{"formula": "B at the Σ11 (113)[1-10] symmetric tilt grain boundary in fcc Cu", "case": "interstitial, 1.18 solute atoms/nm²", "xc": "r2SCAN", "minimum B-Cu distance [angstrom]": 2.02, "Bader partial charge on the B solute [e]": -0.34, "grain boundary expansion relative to the clean boundary, measured along the boundary normal [angstrom]": 0.05}